Relaxed structures from a DFT study of these cases:
- tricarbonyl(trimethylenemethane)ruthenium adsorbed on a full inhibitor layer of p-toluidine (bound by toluidine → C7H8N* + ½ H2; 4.0 per nm²) on bare Cu(111)
- the reaction Ru(tmm)(CO)3 → Ru(tmm)(CO)2* + CO* (Ru(tmm)(CO)3 = tricarbonyl(trimethylenemethane)ruthenium) at a full inhibitor layer of p-toluidine (bound by toluidine → C7H8N* + ½ H2; 4.0 per nm²) on bare Cu(111)
- the reaction Ru(tmm)(CO)3 → Ru(CO)3* + tmm* (Ru(tmm)(CO)3 = tricarbonyl(trimethylenemethane)ruthenium) at a full inhibitor layer of p-toluidine (bound by toluidine → C7H8N* + ½ H2; 4.0 per nm²) on bare Cu(111)
- tricarbonyl(trimethylenemethane)ruthenium adsorbed on a full inhibitor layer of p-toluidine (bound by toluidine → C7H8N* + ½ H2; 4.0 per nm²), less one molecule per cell, on bare Cu(111)
- the reaction Ru(tmm)(CO)3 → Ru(tmm)(CO)2* + CO* (Ru(tmm)(CO)3 = tricarbonyl(trimethylenemethane)ruthenium) at a full inhibitor layer of p-toluidine (bound by toluidine → C7H8N* + ½ H2; 4.0 per nm²), less one molecule per cell, on bare Cu(111)
- the reaction Ru(tmm)(CO)3 → Ru(CO)3* + tmm* (Ru(tmm)(CO)3 = tricarbonyl(trimethylenemethane)ruthenium) at a full inhibitor layer of p-toluidine (bound by toluidine → C7H8N* + ½ H2; 4.0 per nm²), less one molecule per cell, on bare Cu(111)

They can include metastable forms and reference structures, such as a clean host or a free molecule. Learned potentials proposed many of the starting structures, and made any amorphous part.

A slab (C49Cu108H54N6O3Ru), relaxed in r2SCAN+rVV10 with the first 54 atoms held:
221
Lattice="13.0813 0 0 -6.5407 11.3288 0 0 0 30" pbc="T T F"
Cu 2.907 0 6
Cu 7.267 0 6
Cu 11.628 0 6
Cu 0.727 1.259 6
Cu 5.087 1.259 6
Cu 9.448 1.259 6
Cu -1.454 2.518 6
Cu 2.907 2.518 6
Cu 7.267 2.518 6
Cu 0.727 3.776 6
Cu 5.087 3.776 6
Cu 9.448 3.776 6
Cu -1.454 5.035 6
Cu 2.907 5.035 6
Cu 7.267 5.035 6
Cu -3.634 6.294 6
Cu 0.727 6.294 6
Cu 5.087 6.294 6
Cu -1.454 7.553 6
Cu 2.907 7.553 6
Cu 7.267 7.553 6
Cu -3.634 8.811 6
Cu 0.727 8.811 6
Cu 5.087 8.811 6
Cu -5.814 10.07 6
Cu -1.453 10.07 6
Cu 2.907 10.07 6
Cu 1.454 0 8.056
Cu 5.814 0 8.056
Cu 10.174 0 8.056
Cu -0.727 1.259 8.056
Cu 3.634 1.259 8.056
Cu 7.994 1.259 8.056
Cu 1.454 2.518 8.056
Cu 5.814 2.518 8.056
Cu 10.174 2.518 8.056
Cu -0.727 3.776 8.056
Cu 3.634 3.776 8.056
Cu 7.994 3.776 8.056
Cu -2.907 5.035 8.056
Cu 1.454 5.035 8.056
Cu 5.814 5.035 8.056
Cu -0.727 6.294 8.056
Cu 3.634 6.294 8.056
Cu 7.994 6.294 8.056
Cu -2.907 7.553 8.056
Cu 1.454 7.553 8.056
Cu 5.814 7.553 8.056
Cu -5.087 8.811 8.056
Cu -0.727 8.811 8.056
Cu 3.634 8.811 8.056
Cu -2.907 10.07 8.056
Cu 1.454 10.07 8.056
Cu 5.814 10.07 8.056
Cu 13.073 0.007 10.087
Cu 6.516 1.218 10.116
Cu 10.903 1.226 10.076
Cu 2.153 1.285 10.146
Cu 0.002 2.504 10.073
Cu 8.735 2.518 10.103
Cu 2.186 3.765 10.106
Cu 6.523 3.751 10.066
Cu 10.893 3.783 10.087
Cu 4.336 4.994 10.115
Cu 8.723 5.002 10.076
Cu -0.027 5.061 10.145
Cu -2.179 6.28 10.073
Cu 6.554 6.294 10.103
Cu 0.005 7.542 10.106
Cu 4.343 7.527 10.066
Cu 8.712 7.558 10.086
Cu -2.207 8.838 10.145
Cu 2.156 8.77 10.115
Cu 6.543 8.778 10.076
Cu -4.359 10.058 10.071
Cu 4.375 10.071 10.103
Cu -2.175 11.318 10.107
Cu 2.163 11.303 10.066
Cu 4.354 2.463 10.18
Cu 2.173 6.239 10.18
Cu -0.007 10.016 10.18
Cu 11.6 2.508 12.007
Cu 0.658 3.773 12.045
Cu 9.418 6.284 12.007
Cu -1.525 7.55 12.044
Cu 7.238 10.062 12.006
Cu -3.703 11.326 12.045
Cu 9.464 1.22 12.063
Cu 7.288 2.477 12.073
Cu 5.168 3.723 12.121
Cu 7.283 4.994 12.065
Cu 5.107 6.251 12.072
Cu 2.987 7.498 12.121
Cu 5.103 8.772 12.064
Cu 2.928 10.029 12.073
Cu 0.808 11.275 12.121
Cu 0.691 1.265 12.248
Cu 2.868 2.498 12.241
Cu 9.414 3.713 12.246
Cu -1.491 5.042 12.246
Cu 0.685 6.275 12.241
Cu 7.231 7.484 12.246
Cu -3.677 8.822 12.236
Cu -1.495 10.052 12.243
Cu 5.053 11.267 12.245
Cu 5.094 1.208 12.299
Cu 2.914 4.985 12.298
Cu 0.733 8.762 12.295
N 12.66 0.637 13.778
N 10.482 4.414 13.777
N 8.292 8.192 13.77
H 7.549 0.823 13.898
N 2.826 3.752 13.886
H 5.362 4.609 13.926
N 0.637 7.532 13.884
H 3.187 8.356 13.904
N -1.531 11.305 13.892
H 12.115 1.379 14.215
H 9.928 5.149 14.214
H 7.744 8.93 14.211
H 1.908 3.652 14.312
H -0.281 7.441 14.312
H -2.447 11.216 14.324
C 7.327 0.029 14.627
C 5.137 3.813 14.65
C 2.953 7.565 14.632
H -2.35 8.424 14.739
H 2.019 0.729 14.788
C 3.804 3.418 14.822
C -2.078 3.604 14.822
H -0.159 4.535 14.779
C 1.615 7.197 14.82
C -4.224 7.408 14.811
C -0.547 10.981 14.825
C 6.63 11.149 14.822
H 9.208 2.468 15.1
H 7.117 6.196 15.118
H 4.825 10.024 15.084
H 2.826 11.238 15.249
H 7.168 3.704 15.303
C -0.772 3.794 15.283
H 4.989 7.413 15.258
C -2.923 7.658 15.253
C -5.145 11.322 15.289
C 10.215 2.645 15.466
C 6.151 3.377 15.498
C 8.121 6.416 15.468
C 3.967 7.115 15.472
C 5.832 10.192 15.456
C 1.809 10.924 15.466
C 3.524 2.632 15.952
C 1.331 6.434 15.965
C -0.818 10.227 15.98
H 2.503 2.326 16.145
H 0.308 6.141 16.165
H -1.839 9.942 16.201
C -2.395 6.98 16.344
C -0.289 3.091 16.379
C -4.672 10.605 16.381
C 6.314 9.474 16.544
C 10.709 1.939 16.557
C 5.873 2.575 16.598
C 8.663 5.731 16.55
C 3.683 6.339 16.589
C 1.54 10.147 16.585
H 0.715 3.294 16.739
H -1.397 7.233 16.69
H -3.663 10.786 16.738
C 4.534 2.226 16.807
C 2.338 6.026 16.823
C 0.199 9.826 16.829
H 10.074 1.205 17.045
C -1.083 2.153 17.042
H 8.07 4.968 17.047
C -3.132 6.007 17.017
H 5.671 8.742 17.025
C -5.478 9.671 17.035
H 7.926 2.449 17.227
H 5.745 6.13 17.164
H 3.596 10.06 17.204
C 4.75 5.901 17.547
C 2.616 9.717 17.536
C 6.934 2.148 17.566
H 2.654 8.628 17.622
H 6.937 1.063 17.694
H 4.282 1.612 17.666
H 4.7 4.824 17.725
H 2.078 5.435 17.695
H -0.052 9.246 17.712
H 0.429 1.016 18.066
H -3.943 8.62 18.115
C -0.574 1.412 18.243
C -2.577 5.304 18.219
H -1.487 5.273 18.192
C -4.987 8.914 18.232
H 10.14 4.277 18.278
H 7.503 8.011 18.393
H 11.857 0.573 18.495
H 4.639 6.401 18.516
H 2.44 10.12 18.539
H 6.767 2.596 18.553
O 2.158 3.315 19.019
H -0.521 2.071 19.116
H -2.874 5.816 19.14
H -5.061 9.524 19.139
O -2.135 10.455 19.078
C 2.535 2.485 19.71
C -2.637 11.231 19.752
Ru 3.167 1.187 20.962
H 5.137 3.245 21.147
C 1.478 0.327 21.226
H 5.981 1.613 21.18
C 5.109 2.202 21.436
O -6.072 11.149 21.41
H 3.091 3.602 22.483
C 4.325 1.819 22.569
H -1.47 11.11 22.562
C 3.107 2.55 22.738
C 4.216 0.409 22.783
H 2.413 2.236 23.508
H 3.546 0.049 23.554

A slab (C42Cu108H48N6), relaxed in r2SCAN+rVV10 with the first 54 atoms held:
204
Lattice="13.0813 0 0 -6.5407 11.3288 0 0 0 27.5" pbc="T T F"
Cu 2.907 0 6
Cu 7.267 0 6
Cu 11.628 0 6
Cu 0.727 1.259 6
Cu 5.087 1.259 6
Cu 9.448 1.259 6
Cu -1.454 2.518 6
Cu 2.907 2.518 6
Cu 7.267 2.518 6
Cu 0.727 3.776 6
Cu 5.087 3.776 6
Cu 9.448 3.776 6
Cu -1.454 5.035 6
Cu 2.907 5.035 6
Cu 7.267 5.035 6
Cu -3.634 6.294 6
Cu 0.727 6.294 6
Cu 5.087 6.294 6
Cu -1.454 7.553 6
Cu 2.907 7.553 6
Cu 7.267 7.553 6
Cu -3.634 8.811 6
Cu 0.727 8.811 6
Cu 5.087 8.811 6
Cu -5.814 10.07 6
Cu -1.453 10.07 6
Cu 2.907 10.07 6
Cu 1.454 0 8.055
Cu 5.814 0 8.055
Cu 10.174 0 8.055
Cu -0.727 1.259 8.055
Cu 3.634 1.259 8.055
Cu 7.994 1.259 8.055
Cu 1.454 2.518 8.055
Cu 5.814 2.518 8.055
Cu 10.174 2.518 8.055
Cu -0.727 3.776 8.055
Cu 3.634 3.776 8.055
Cu 7.994 3.776 8.055
Cu -2.907 5.035 8.055
Cu 1.454 5.035 8.055
Cu 5.814 5.035 8.055
Cu -0.727 6.294 8.055
Cu 3.634 6.294 8.055
Cu 7.994 6.294 8.055
Cu -2.907 7.553 8.055
Cu 1.454 7.553 8.055
Cu 5.814 7.553 8.055
Cu -5.087 8.811 8.055
Cu -0.727 8.811 8.055
Cu 3.634 8.811 8.055
Cu -2.907 10.07 8.055
Cu 1.454 10.07 8.055
Cu 5.814 10.07 8.055
Cu -2.175 6.28 10.049
Cu 4.349 10.061 10.042
Cu 8.706 0.014 10.075
Cu 2.165 1.262 10.13
Cu 6.53 1.262 10.112
Cu 10.89 1.266 10.064
Cu 4.335 2.481 10.115
Cu 6.537 3.743 10.081
Cu 10.876 3.747 10.092
Cu 2.174 3.761 10.081
Cu 0.018 4.983 10.055
Cu 8.731 5.006 10.096
Cu 4.349 5.063 10.118
Cu 2.171 6.277 10.096
Cu 6.527 6.29 10.111
Cu -0.004 7.544 10.125
Cu 4.328 7.525 10.135
Cu 8.677 7.544 10.097
Cu -2.19 8.781 10.087
Cu 2.166 8.79 10.104
Cu 6.554 8.816 10.126
Cu 0.012 10.027 10.122
Cu -4.378 10.051 10.11
Cu -6.529 11.328 10.108
Cu -2.16 11.321 10.105
Cu 0.03 2.507 10.182
Cu 8.687 2.542 10.229
Cu 11.551 0.004 12.035
Cu 5.093 3.809 12.012
Cu -1.405 4.966 11.995
Cu 0.67 6.169 12.043
Cu 9.414 6.315 12.022
Cu 5.023 8.87 12.023
Cu 11.611 2.465 12.085
Cu 2.884 5.018 12.13
Cu 7.296 4.962 12.06
Cu -3.624 8.778 12.13
Cu -1.444 9.991 12.101
Cu 2.902 10.096 12.07
Cu -3.583 11.292 12.068
Cu 0.745 11.283 12.079
Cu 0.739 1.194 12.245
Cu 5.079 1.189 12.218
Cu 9.439 1.24 12.154
Cu 2.887 2.509 12.185
Cu -1.471 7.49 12.199
Cu 2.856 7.52 12.2
Cu 7.273 7.549 12.227
Cu 7.241 2.458 12.346
Cu 5.091 6.284 12.267
Cu 0.733 8.818 12.273
Cu 7.237 10.06 12.259
Cu 9.497 3.755 12.403
H 1.107 3.661 13.398
N 2.11 3.832 13.475
N 6.033 7.161 13.791
N 1.637 7.815 13.804
N 5.929 1.947 13.853
Cu -2.349 5.932 13.9
N -6.012 11.314 13.863
H 0.912 7.124 14.007
H 5.352 2.75 14.105
H 5.613 8.04 14.095
H -3.373 10.697 14.058
H 12.644 0.136 14.153
N 9.81 4.304 14.345
H 3.694 9.502 14.26
H 0.857 11.002 14.254
H 6.297 4.58 14.417
H 3.961 5.427 14.543
H 8.852 4.546 14.601
C 2.495 3.881 14.833
C 6.684 6.624 14.92
H 8.878 1.888 15.013
C 2.263 8.084 15.025
C -3.909 10.762 15.011
C -5.265 11.096 15.031
C 6.166 1.264 15.059
C 6.767 5.248 15.132
C 3.36 8.944 15.137
C 6.951 0.112 15.151
C 3.5 4.753 15.262
C 10.316 3.447 15.356
H 1.103 2.376 15.474
C 9.696 2.226 15.644
H 7.235 8.545 15.727
C 1.875 3.068 15.788
H -1.18 4.775 15.929
C 7.258 7.471 15.881
H 0.963 6.782 16.143
H -2.162 10.202 16.102
C 5.613 1.764 16.246
H 4.966 2.632 16.199
C -1.688 3.838 16.152
C 1.818 7.451 16.198
C -3.213 10.465 16.171
H 12.7 0.156 16.347
C 7.386 4.734 16.267
C 4.032 9.092 16.343
C -5.884 11.171 16.288
H 7.419 3.66 16.411
H 4.907 9.732 16.385
H 1.294 9.971 16.423
C 0.668 10.853 16.381
C 3.863 4.815 16.6
C 10.082 1.478 16.746
H 4.636 5.514 16.902
H 9.562 0.549 16.96
C 7.881 6.95 17.002
C 2.258 3.127 17.12
C 7.961 5.57 17.221
C -1.302 3.083 17.251
C 2.481 7.622 17.399
C -3.841 10.493 17.416
C -5.186 10.862 17.447
C 5.891 1.183 17.472
C 3.624 8.421 17.495
C 6.707 0.057 17.569
C 11.111 1.908 17.587
C 3.253 4.004 17.555
H 8.331 7.635 17.715
H 1.784 2.455 17.829
H -0.479 3.429 17.866
H 8.796 3.933 18.333
H 2.128 7.087 18.276
H 5.459 1.619 18.368
C 8.638 5.007 18.436
H -5.704 10.905 18.401
H -2.212 9.563 18.467
H 9.611 5.475 18.597
H 5.331 9.062 18.629
H 11.334 0.068 18.687
C -3.095 10.168 18.676
C 11.458 1.144 18.831
C 4.4 8.514 18.775
H 0.692 9.711 18.812
C 0.549 10.79 18.892
C 3.652 4.086 19
H -0.596 1.337 19.144
H 4.719 4.295 19.104
H 4.659 7.518 19.146
H -2.75 11.077 19.178
H 1.495 11.212 19.25
H 8.042 5.179 19.338
H -3.727 9.626 19.384
H 3.43 3.156 19.527
H 3.114 4.888 19.518
H 3.828 9.013 19.564
H 10.804 1.432 19.661
H -0.205 10.987 19.656

A slab (C49Cu108H54N6O3Ru), relaxed in r2SCAN+rVV10 with the first 54 atoms held:
221
Lattice="13.0813 0 0 -6.5407 11.3288 0 0 0 30" pbc="T T F"
Cu 2.907 0 6
Cu 7.267 0 6
Cu 11.628 0 6
Cu 0.727 1.259 6
Cu 5.087 1.259 6
Cu 9.448 1.259 6
Cu -1.454 2.518 6
Cu 2.907 2.518 6
Cu 7.267 2.518 6
Cu 0.727 3.776 6
Cu 5.087 3.776 6
Cu 9.448 3.776 6
Cu -1.454 5.035 6
Cu 2.907 5.035 6
Cu 7.267 5.035 6
Cu -3.634 6.294 6
Cu 0.727 6.294 6
Cu 5.087 6.294 6
Cu -1.454 7.553 6
Cu 2.907 7.553 6
Cu 7.267 7.553 6
Cu -3.634 8.811 6
Cu 0.727 8.811 6
Cu 5.087 8.811 6
Cu -5.814 10.07 6
Cu -1.453 10.07 6
Cu 2.907 10.07 6
Cu 1.454 0 8.056
Cu 5.814 0 8.056
Cu 10.174 0 8.056
Cu -0.727 1.259 8.056
Cu 3.634 1.259 8.056
Cu 7.994 1.259 8.056
Cu 1.454 2.518 8.056
Cu 5.814 2.518 8.056
Cu 10.174 2.518 8.056
Cu -0.727 3.776 8.056
Cu 3.634 3.776 8.056
Cu 7.994 3.776 8.056
Cu -2.907 5.035 8.056
Cu 1.454 5.035 8.056
Cu 5.814 5.035 8.056
Cu -0.727 6.294 8.056
Cu 3.634 6.294 8.056
Cu 7.994 6.294 8.056
Cu -2.907 7.553 8.056
Cu 1.454 7.553 8.056
Cu 5.814 7.553 8.056
Cu -5.087 8.811 8.056
Cu -0.727 8.811 8.056
Cu 3.634 8.811 8.056
Cu -2.907 10.07 8.056
Cu 1.454 10.07 8.056
Cu 5.814 10.07 8.056
Cu -0.009 4.985 10.047
Cu 0.013 0.006 10.089
Cu 4.391 0 10.101
Cu 8.718 0.004 10.073
Cu 2.166 1.268 10.126
Cu 6.533 1.263 10.11
Cu 10.891 1.263 10.063
Cu 4.339 2.485 10.108
Cu 2.153 3.762 10.087
Cu 6.546 3.752 10.077
Cu 10.873 3.764 10.137
Cu 4.324 5.042 10.063
Cu 8.734 5.001 10.116
Cu -2.178 6.273 10.085
Cu 2.158 6.283 10.118
Cu 6.54 6.309 10.086
Cu 0.012 7.535 10.117
Cu 8.686 7.527 10.122
Cu 4.326 7.558 10.126
Cu -2.183 8.788 10.07
Cu 2.168 8.797 10.098
Cu 0.021 10.03 10.117
Cu 4.376 10.019 10.095
Cu -4.374 10.057 10.084
Cu 0.018 2.512 10.171
Cu 8.686 2.533 10.192
Cu 6.543 8.82 10.153
Cu 5.084 3.845 11.985
Cu 5.03 11.322 12.016
Cu 9.433 1.237 12.126
Cu 11.599 2.473 12.1
Cu -1.495 4.975 12.134
Cu 2.867 5.028 12.126
Cu 7.268 5.042 12.059
Cu 0.652 6.152 12.08
Cu 5.051 6.27 12.066
Cu 9.443 6.272 12.126
Cu -1.463 7.537 12.103
Cu -3.606 8.804 12.076
Cu -1.428 10.023 12.101
Cu 2.927 10.087 12.061
Cu -3.559 11.31 12.065
Cu 0.747 11.292 12.079
Cu 0.734 1.228 12.222
Cu 5.094 1.213 12.232
Cu 2.918 2.502 12.175
Cu 2.871 7.537 12.213
Cu 7.289 7.564 12.243
Cu 5.06 8.754 12.24
Cu -5.763 10.12 12.18
Cu 7.224 2.49 12.29
Cu 0.742 8.813 12.276
Cu 9.441 3.734 12.415
H 1.179 3.583 13.388
N 2.17 3.804 13.478
C -0.422 5.543 13.582
N 0.498 0.001 13.821
N 5.847 2.189 13.822
N 1.803 8.075 13.838
N 6.248 8.111 13.858
H 5.289 3.03 13.994
H 12.595 0.09 14.075
H 1.316 7.238 14.145
H -3.475 7.846 14.106
H 6.39 9.082 14.137
H 3.081 10.487 14.11
H 6.583 5.429 14.155
H -3.335 11.168 14.191
N 9.145 3.684 14.396
H -1.027 8.399 14.401
H 0.637 11.235 14.43
H 8.14 3.571 14.521
H 3.737 5.693 14.54
Cu 9.552 5.588 14.643
H -1.297 3.182 14.668
C 2.492 3.968 14.841
O -0.401 5.563 14.773
C 6.271 7.366 15.045
C 2.337 8.654 14.994
C 3.01 9.879 15.017
C -5.332 11.239 15.029
C 6.034 1.613 15.09
C 6.539 5.993 15.09
C -3.939 11.176 15.103
C -3.486 7.548 15.166
C 6.76 0.436 15.287
C 3.32 5.004 15.271
H 1.322 2.298 15.483
C 11.18 2.89 15.523
C 9.788 3.01 15.455
C -1.214 8.472 15.473
H 8.598 7.558 15.602
C 1.937 3.126 15.81
C -2.521 8.293 15.957
H -0.496 9.035 16.05
H 4.888 3.131 16.096
H 10.524 0.048 16.18
C 5.494 2.242 16.223
H 1.669 7.037 16.223
C 2.189 7.986 16.217
C 3.533 10.39 16.193
C -6.037 11.229 16.24
H 5.964 11.277 16.217
H 6.986 4.286 16.294
C 6.776 5.347 16.295
C 6.17 8.025 16.281
H 5.935 9.079 16.287
C -3.288 11.145 16.326
H -2.208 11.106 16.34
Ru -1.673 6.468 16.443
H 7.969 2.548 16.503
C 9.048 2.549 16.553
C 3.556 5.208 16.626
C 0.431 11.275 16.566
C -1.292 2.525 16.717
H 1.016 10.373 16.694
H -0.216 2.542 16.779
H 4.171 6.046 16.926
C 2.174 3.339 17.156
C -2.647 8.123 17.377
C 2.736 8.486 17.385
C 3.433 9.69 17.399
C 5.731 1.753 17.498
C 6.731 6.015 17.517
C 6.409 7.373 17.479
C -3.992 11.149 17.531
C -5.381 11.174 17.457
C 2.979 4.393 17.595
C -2.574 5.314 17.622
C 6.482 0.595 17.7
C 9.67 2.161 17.726
C -0.307 6.491 17.701
H -3.632 7.914 17.782
C 11.055 2.206 17.858
H 1.722 2.673 17.885
H -1.981 8.678 18.026
H 5.308 2.281 18.348
H 2.623 7.918 18.303
H 6.341 7.938 18.405
H -5.96 11.15 18.374
H 5.015 10.649 18.495
H 9.054 1.891 18.578
H 7.404 4.317 18.648
O 9.963 4.93 18.559
O 0.446 6.492 18.571
C 4.03 10.213 18.668
C 6.931 5.285 18.811
H -2.291 10.778 18.792
C -3.304 11.167 18.862
C 6.772 0.058 19.071
H -0.338 1.69 19.098
C 3.188 4.639 19.06
H 0.068 10.306 19.121
H 3.414 11.003 19.105
C 11.726 2.074 19.191
H 3.657 5.609 19.233
H 7.816 0.222 19.35
H 3.315 0.86 19.25
H 5.972 5.111 19.309
H 4.128 9.419 19.41
H 3.829 3.874 19.512
H 7.558 5.853 19.501
H 2.239 4.623 19.6
H -3.852 10.579 19.602
H -1.285 3.057 19.671
H 6.149 0.535 19.829
H 11.171 1.427 19.87

A slab (C49Cu108H54N6O3Ru), relaxed in r2SCAN+rVV10 with the first 54 atoms held:
221
Lattice="13.0813 0 0 -6.5407 11.3288 0 0 0 30" pbc="T T F"
Cu 2.907 0 6
Cu 7.267 0 6
Cu 11.628 0 6
Cu 0.727 1.259 6
Cu 5.087 1.259 6
Cu 9.448 1.259 6
Cu -1.454 2.518 6
Cu 2.907 2.518 6
Cu 7.267 2.518 6
Cu 0.727 3.776 6
Cu 5.087 3.776 6
Cu 9.448 3.776 6
Cu -1.454 5.035 6
Cu 2.907 5.035 6
Cu 7.267 5.035 6
Cu -3.634 6.294 6
Cu 0.727 6.294 6
Cu 5.087 6.294 6
Cu -1.454 7.553 6
Cu 2.907 7.553 6
Cu 7.267 7.553 6
Cu -3.634 8.811 6
Cu 0.727 8.811 6
Cu 5.087 8.811 6
Cu -5.814 10.07 6
Cu -1.453 10.07 6
Cu 2.907 10.07 6
Cu 1.454 0 8.056
Cu 5.814 0 8.056
Cu 10.174 0 8.056
Cu -0.727 1.259 8.056
Cu 3.634 1.259 8.056
Cu 7.994 1.259 8.056
Cu 1.454 2.518 8.056
Cu 5.814 2.518 8.056
Cu 10.174 2.518 8.056
Cu -0.727 3.776 8.056
Cu 3.634 3.776 8.056
Cu 7.994 3.776 8.056
Cu -2.907 5.035 8.056
Cu 1.454 5.035 8.056
Cu 5.814 5.035 8.056
Cu -0.727 6.294 8.056
Cu 3.634 6.294 8.056
Cu 7.994 6.294 8.056
Cu -2.907 7.553 8.056
Cu 1.454 7.553 8.056
Cu 5.814 7.553 8.056
Cu -5.087 8.811 8.056
Cu -0.727 8.811 8.056
Cu 3.634 8.811 8.056
Cu -2.907 10.07 8.056
Cu 1.454 10.07 8.056
Cu 5.814 10.07 8.056
Cu -0.006 4.98 10.044
Cu 4.351 10.068 10.031
Cu 8.703 0.017 10.07
Cu 2.165 1.262 10.134
Cu 6.524 1.263 10.109
Cu 10.889 1.279 10.061
Cu 4.337 2.486 10.109
Cu 2.162 3.765 10.086
Cu 6.539 3.751 10.08
Cu 10.877 3.767 10.138
Cu 8.731 5.002 10.115
Cu 4.341 5.065 10.107
Cu -2.176 6.271 10.086
Cu 2.163 6.279 10.114
Cu 6.526 6.294 10.106
Cu 0.012 7.534 10.113
Cu 4.333 7.531 10.118
Cu 8.687 7.514 10.129
Cu -2.186 8.784 10.073
Cu 2.172 8.797 10.094
Cu 6.571 8.806 10.12
Cu 0.017 10.027 10.117
Cu -4.374 10.053 10.093
Cu -6.524 11.324 10.103
Cu -2.156 11.326 10.106
Cu 0.028 2.504 10.183
Cu 8.683 2.538 10.188
Cu 11.56 0.026 12.015
Cu 5.09 3.832 11.998
Cu 5.044 8.901 11.989
Cu 2.909 10.111 12.049
Cu 9.427 1.246 12.124
Cu 11.619 2.477 12.105
Cu -1.481 4.977 12.134
Cu 2.877 5.028 12.134
Cu 7.293 4.992 12.069
Cu 0.666 6.153 12.064
Cu 9.449 6.254 12.133
Cu -1.459 7.529 12.106
Cu -3.625 8.777 12.085
Cu -1.437 10.005 12.102
Cu -3.576 11.283 12.071
Cu 0.735 11.285 12.08
Cu 5.087 1.19 12.235
Cu 2.91 2.49 12.172
Cu 5.083 6.281 12.233
Cu 2.89 7.555 12.186
Cu 7.277 10.039 12.243
Cu 0.735 1.173 12.251
Cu 7.222 2.473 12.287
Cu 7.273 7.523 12.257
Cu 0.745 8.805 12.279
Cu 9.465 3.724 12.408
H 1.226 3.589 13.441
N 2.223 3.794 13.499
C -0.393 5.542 13.568
N 5.875 2.125 13.828
N 5.896 7.267 13.77
N 1.817 8.042 13.827
N -6.014 11.26 13.849
H 5.402 8.153 13.918
H 5.314 2.961 14.01
H 1.334 7.201 14.127
H -3.353 7.831 14.102
H 3.111 10.439 14.113
H 6.085 11.289 14.118
H -3.301 11.286 14.171
N 9.257 3.605 14.394
H 0.625 11.132 14.428
H 8.262 3.455 14.547
H -0.965 8.443 14.504
H -1.156 3.147 14.604
H 6.764 4.84 14.563
Cu 9.601 5.528 14.649
H 3.814 5.673 14.554
O -0.339 5.558 14.76
C 2.596 3.929 14.854
C 2.379 8.593 14.981
C 3.061 9.813 15.009
C -5.281 11.135 15.039
C 6.118 1.568 15.095
C 6.27 6.865 15.058
C -3.428 7.503 15.149
C -3.885 11.174 15.09
C 6.807 0.371 15.288
C 3.431 4.961 15.282
C 9.942 2.903 15.408
C 6.752 5.588 15.355
H 1.494 2.214 15.485
C 11.337 2.812 15.455
H 8.631 7.512 15.527
C -1.186 8.449 15.571
C 2.096 3.049 15.818
H 5.786 8.776 15.9
C -2.502 8.223 16.009
H 5.096 3.162 16.116
C 6.164 7.783 16.112
C 5.657 2.243 16.238
H 1.746 6.948 16.195
C 2.262 7.9 16.194
H -0.5 8.995 16.201
C 3.615 10.301 16.182
H 4.077 11.281 16.17
H 6.042 10.948 16.253
C -5.958 10.993 16.258
C -3.208 11.123 16.297
H -2.128 11.168 16.293
H 8.148 2.361 16.449
Ru -1.622 6.395 16.431
C 9.227 2.383 16.494
C -1.114 2.42 16.628
C 3.723 5.122 16.631
C 0.51 11.226 16.571
H -0.038 2.458 16.682
C 7.111 5.255 16.66
H 1.07 10.308 16.694
H 7.459 4.253 16.877
H 4.359 5.944 16.935
C 2.383 3.222 17.161
C 6.517 7.442 17.402
C -2.662 7.982 17.414
C 2.833 8.38 17.358
C 3.532 9.586 17.379
C 5.91 1.765 17.511
C -5.275 10.922 17.459
C -3.888 11.011 17.51
C 9.87 1.978 17.649
C 3.196 4.27 17.597
C -2.491 5.162 17.552
C 6.623 0.58 17.709
C 6.992 6.164 17.711
C -0.261 6.416 17.694
C 11.254 2.058 17.769
H -3.652 7.732 17.779
H 1.977 2.519 17.883
H -2.025 8.517 18.108
H 6.409 8.181 18.19
H 2.743 7.794 18.268
H 5.543 2.329 18.365
H -5.833 10.797 18.382
H 9.272 1.662 18.497
O 10.058 4.712 18.466
H 5.03 10.682 18.463
O 0.495 6.41 18.56
C 4.138 10.088 18.654
H -2.163 10.624 18.728
C -3.168 11.029 18.823
H -0.16 1.434 18.99
C 6.944 0.071 19.085
C 11.947 1.916 19.09
C 3.477 4.482 19.055
C 7.304 5.787 19.129
H 0.717 10.354 19.055
H 3.482 0.726 19.196
H 7.456 4.713 19.23
H 4.376 5.084 19.196
H 3.442 10.728 19.204
H 4.405 9.257 19.311
H 7.756 0.641 19.546
H -0.959 2.905 19.526
H 2.647 5.002 19.544
H 8.213 6.276 19.49
H 3.614 3.533 19.58
H -3.707 10.458 19.582
H 6.089 0.157 19.759
H 11.349 1.35 19.806
H 6.493 6.087 19.797
